Calculated properties

- MgZnO2 [I41/amd], neutral O monovacancy (VO), relative to the pure elements, supercell of 32 atoms: optB88-vdW (remark: doubtful: it includes the strain energy of another functional's geometry) formation energy 5.96 eV